compound; theory; remark; d_min(Mo_ads-Mo_surf) [Å]; nearest-neighbour C_ads–Mo_surf distance [Å]; nearest-neighbour O_ads–Mo_surf distance [Å]; longest Mo-C bond length in the adsorbate [Å]; maximum C-C bond length within the adsorbate [Å]; longest C-O bond length in the adsorbate [Å]
Mo(111) surface with adsorbed Mo(cyclo[CCHCHCHCH])(CH2CHCH2)(CO)2; rev-vdW-DF2; some starts fell apart, so it may be short-lived; 2.57; 2.13; 2.07; 2.53; 1.51; 1.38